Computed values

crystal	space group	system	theory	remark	¹²⁵Te principal hyperfine coupling of smallest magnitude [MHz]	second-largest-magnitude principal hyperfine constant of ¹²⁵Te [MHz]	principal hyperfine constant A of ¹²⁵Te with the greatest absolute value [MHz]
diamond cubic Si	Fd-3m, cubic	substitutional boron paired with substitutional tellurium (BSi–TeSi), charge 0, spin 1/2, about Cs symmetry, nucleus: Te with 1 B at 2.40 Å and 3 Si at 2.64 to 2.66 Å, part of the defect, 2.66 Å from the atom with the most spin	HSE06	the cell is far too small for this state; sensitive to the k-mesh; the isotropic part lacks core polarization; in a test radical the isotropic part was over 25% off the all-electron value	-2990	-3001	-3023